Calculated properties

Y3VO7 [C2221], neutral O vacancy (site 1 of 5), 44-atom cell by HISS => calculated maximum bandgap in the neighbourhood of the Fermi energy 3.495 eV, calculated highest occupied to lowest unoccupied eigenvalue gap 3.495 eV, total spin magnetic moment of the cell 2 Bohr magnetons, maximum site-projected spin moment 0.811 Bohr magnetons
Zr2Al3 [P4/m, tetragonal], (110)-oriented surface, t_film = 9.4 Å by r2SCAN meta-GGA => average DOS within approximately ±0.2 eV of the Fermi level 0.696 states/eV per atom
Y3IrAu2In3 [P-62m, hexagonal], (10-10)-oriented surface, t_film = 19.8 Å by r2SCAN meta-GGA => E_vac − E_F 3.5 eV
Ta2NbVN4 [P-6m2], O substituting for N (next to 3 Ta and 3 V), 1 in 16 by SCAN+rVV10 (remark: doubtful: it includes the strain energy of another functional's geometry) => substitution energy -1.1 eV
Zn3STe2 [Imm2] by BEEF-vdW (remark: doubtful) => harmonic average of the effective mass of holes over crystal directions 0.226 mₑ
AlB2-type HfB2, (11-20)-oriented surface, t_film = 7.8 Å by DFT (PBEsol) => calculated band-gap energy 0.0 eV [experiment: bulk HfB2 (P6/mmm): band gap 0 eV (a metal, no gap)]
Nb5Ru3 [Cmmm, orthorhombic] by PET-OMat-S (machine-learned potential) => elastic Debye temperature θ_D 374.2 K
Ti6Co5Cu [Immm, orthorhombic], (001)-oriented surface, t_film = 12.5 Å by r2SCAN meta-GGA (remark: doubtful) => surface energy per unit area 2.2 J/m^2
ordered Hf0.5Zr0.5N [P6_3/mmc, hexagonal], (11-20)-oriented surface, t_film = 7.9 Å by r2SCAN meta-GGA => avg. NN distance r_NN 2.149 Å, extent of the slab's atomic coordinates along the surface normal 6.281 Å, smallest interatomic separation 2.101 Å
Ga2Se2Te [I4_1md, tetragonal], chromium on the gallium site, 1 out of 16 by HSE06 hybrid DFT => calculated maximum bandgap in the neighbourhood of the Fermi energy 1.201 eV, calculated highest occupied to lowest unoccupied eigenvalue gap 1.201 eV, total spin magnetic moment of the cell 3 Bohr magnetons, maximum site-projected spin moment 3.224 Bohr magnetons
Cd3ZnSTe3 [R3m], (11-20) surface, 4.4 Å film by HSE06 hybrid DFT => electron affinity (EA) 3.2 eV
Ti3AuC [Pm-3m], Mg substituting for Ti, 1 in 21 by DFT (PBEsol) => substitution energy 1.4 eV
ordered Hf0.25Zr0.5Ti0.25N [P4mm, tetragonal], tungsten on the zirconium site (site 1 of 2), 1 out of 8 by PBEsol+DMFT => largest long-lived d-shell local moment in the paramagnetic state 0.133 Bohr magnetons, largest instantaneous d-shell magnetic moment 1.444 Bohr magnetons
KAlS2 [C2/c, monoclinic] by RPA@r2SCAN => ΔH_f -1.6 eV atom⁻¹
HfTi2Mo9 [Immm] by DFT (PBEsol) => average DOS within approximately ±0.4 eV of the Fermi level 0.688 states/eV per atom, Voigt–Reuss–Hill shear modulus 90.20 GPa, VRH Young's modulus 239.2 GPa, maximum phonon frequency at Γ (simulation cell) 288.9 cm^-1, energy of mixing ΔE_mix (reference states: TiMo3 and HfMo3, both in space group Immm) 4.876 meV per atom, ν (Hill average) 0.326
Zn7S5Te2 [Cm, monoclinic], neutral zinc monovacancy (site 3 of 7), supercell size: 28 atoms by r2SCAN-L (remark: doubtful: the moment doesn't fit the electron count, so bands are partly filled on this k-mesh) => total spin magnetic moment of the cell 1.206 Bohr magnetons, maximum site-projected spin moment 0.258 Bohr magnetons